We ran DFT (r2SCAN) on the (131) face of La1 Rh1 Sn2 in Cmcm (Rh-terminated, with Sn beneath) and found that its tensile surface stress averaged over directions is 0.7 N/m.
When the (001) face of double perovskite La$_2$ZnRhO$_6$ (La$_2$O$_2$-terminated, with 2 O beneath and, on the other side, terminated by 2 O, with ZnRh beneath) is calculated with DFT (r2SCAN), the mean surface energy is 1.41 J/m² and the mean tensile surface stress averaged over directions is 1.4 N/m.
When the (10$\bar{1}$) face of monoclinic silver(I) carbonate (terminated by 2 O, with C beneath, from the bulk band edges) is calculated with hybrid DFT (HSE06), the ionization potential is 5.89 eV.
We ran r²SCAN+U on a random alloy of Ca0.625La0.375VO3 in Pnma and found that its mean sizes of spin moments in atomic spheres (V) is 1.03 μB.